DFT results

Crystal  System  Method  Remark  Result
Zn/Si co-doped rocksalt Al0.67Sc0.33N with 4.17% Zn and 4.17% Si on the cation sites  fully relaxed Al28Sc16Si2Zn2N48 supercell, one special quasi-random structure  HSE06 on r2SCAN+rVV10 geometries  this method missed its lab check  calculated E_g (counting any defect levels) 2.5 eV
corundum (Al2O3)  defect pair of Si on the Al site and C on the O site, charge -3, atom: C with 1 Si at 1.70 Å and 3 Al at 1.88 to 1.96 Å, part of the defect  r²SCAN  -  ground-state Bader charge of C -2.81 e